Calculated properties

formula	space group	system	functional	remark	result
wolframite InTaO4	P2/c, No. 13	neutral Va_{Ta}, Ta-rich conditions	r²SCAN	-	energy of formation 16.05 eV
β1-Cu3Al(110) surface	-	-	r²SCAN	on (110), O next to Al, H to Al and Cu	H2O dissociation barrier relative to the adsorbed molecule at the r2SCAN level 0.61 eV; dissociative adsorption barrier of gas-phase H2O (r2SCAN) 0.06 eV; r2SCAN final-state (FS) energy of H2O split into neighbouring adsorbates -0.90 eV; r²SCAN transition state energy for dissociative chemisorption of H2O 0.056 eV
orthorhombic MgGeN2	Pna21	(100) surface	the study of adsorption in HSE06+D4 (starting from r²SCAN's structures)	-	HSE06-D4 Ead of O 1.36 eV; HSE06-D4 Ead of S -0.76 eV; HSE06+D4 adsorption energy difference (O minus S) 2.119 eV
Nd3BiO6	R-3, No. 148	-	r²SCAN	-	volume 17.3 A^3/atom
delafossite CuInO2	R-3m	-	HSE06	-	theoretical direct band gap 2.64 eV
Pr2Zn(107) surface	I4/mmm, No. 139	slab: large	RPBE	-	ΔE_H (RPBE) -0.72 eV
Rb2PdSe2	Immm	neutral Pd vacancy	r²SCAN+rVV10	-	change in total supercell magnetisation on introducing a vacancy 0.00 Bohr magnetons
SnGeO4(302) surface	P-421m, No. 113	-	r²SCAN	-	surface energy γ 1.22 J m-2
La2In	P-6m2, No. 187	-	r²SCAN	-	G-modulus 20 GPa; Young's modulus of elasticity 51 GPa
SrMg24Zn4Ni3O32(100) surface	I4/mmm, No. 139	-	r²SCAN+U	-	surface energy γ 1.47 J m-2
C15 ScFe2	-	-	r²SCAN	-	average energy of a set of vacancies 2.57 eV
LiVSiO4	Cmcm, No. 63	-	r²SCAN+U	-	net magnetic moment μ 0.00 μB per atom
VBe16Ge15As32	P-4	-	r²SCANh	the magnetic order is undecided	maximum local moment m_max 1.23 Bohr magnetons; Js 0.01 T
Rh5AgZn6	Immm, No. 71	-	r²SCAN	-	net magnetic moment μ 0.00 μB per atom
Zr2Ti2C3	C2/m	-	r²SCAN	-	bulk modulus K 186 GPa
Na4PbO4	P-1, No. 2	-	r²SCAN+rVV10	-	bulk modulus K 52 GPa